RPBE on r2SCAN geometries gives Cd on Si's site in RuSi [Pm-3m] (remark: not checked against measurements; may not be converged with the cell's size) a Cd impurity formation energy, referenced to bulk Cd and bulk Si of 2.16 eV.